{"formula": "Ca-Mg-Hg compound Ca₃MgHg₄", "sg": "Im-3m", "xc": "r2SCAN, for the best-conducting or the mean polarisation", "lowest plasmon energy ħω_p (highest-conductivity or averaged polarization) [eV]": 7.42}
{"formula": "palladium monotelluride", "sg": "R3m", "xc": "DFT (PBEsol)", "phonon-limited electrical resistivity at 300 K in the lowest-resistivity direction [μΩ-cm]": 17.39, "resistivity anisotropy ρ_max/ρ_min": 3.74, "ρ_ph(77 K) from Ziman's resistivity formula [μΩ-cm]": 6.90, "temperature coefficient of the phonon-limited resistivity at 300 K [% per K]": 0.346, "Drude relaxation time at 300 K [fs]": 9.7, "PBEsol plasma energy [eV]": 3.85}
{"formula": "CsTaB₂O₆", "sg": "Pmn2₁", "xc": "DD-r2SCANH with spin-orbit coupling", "calculated band gap E_g [eV]": 6.57}
{"formula": "rock-salt TlBr", "sg": "Fm-3m", "xc": "r2SCAN meta-GGA", "remark": "without LO-TO splitting", "maximum zone-center phonon frequency (no LO-TO splitting) [cm⁻¹]": 56, "experiment": "TlBr (Pm-3m): zone-centre TO phonon = 43 cm⁻¹ (infrared reflectivity oscillator fit)"}